First-principles data

Compound, Method, Remark, Result
Bi (0001) deposited on LaOBr (001), r2SCAN+rVV10, this method failed a lab check: a work of adhesion's change between two substrates, work of separation W_sep 0.260 J m-2
P-3m1 PtS2(0001) on R3m InSe(0001), r2SCAN+rVV10 with HSE06 band edges, -, valence band discontinuity ΔE_v (positive if higher in PtS₂) -0.199 eV; conduction band discontinuity ΔE_c (positive if higher in PtS₂) -0.123 eV
"CdGeAs₂ (110)/BaS₃ (100) junction, coincidence cell 2", r2SCAN+rVV10, -, work of separation W_sep 0.550 J m-2; smallest cross-interface atomic separation 2.30 Å; interface dipole barrier 0.185 eV
CaZrO₃ (001)/SrP (101̄0) interface, r2SCAN+rVV10 with HSE06 band edges, -, valence band discontinuity ΔE_v (positive if higher in CaZrO₃) -4.02 eV; conduction band discontinuity ΔE_c (positive if higher in CaZrO₃) 0.477 eV